Crystal  Case  Theory  Remark  ¹¹B isotropic HFCC [MHz]  b(¹¹B) (A∥ = a + 2b) [MHz]
2H-aluminum nitride  substitutional B on the Al site neighboring substitutional Y on the Al site, charge +1, spin 1/2, about Cs symmetry, nucleus: B with 3 N at 1.46 to 1.53 Å, part of the defect, 2.82 Å from the atom with the most spin  hybrid DFT (HSE06)  in a test radical the isotropic part was over 25% off the all-electron value  1.10  0.64
cubic boron nitride  substitutional vanadium on the B site, charge -1, spin 3/2, about C3v symmetry, nucleus: B with 4 N at 1.51 to 1.59 Å, 2.6 Å from the atom with the most spin, mean of 6 alike  hybrid DFT (HSE06)  in a test radical the isotropic part was over 25% off the all-electron value  5.20  1.06